DFT results

Calculations on orthorhombic Ni₂CaLa₂ in Cmmm with GGA-PBEsol yield a ΔEf of -0.23 eV per atom.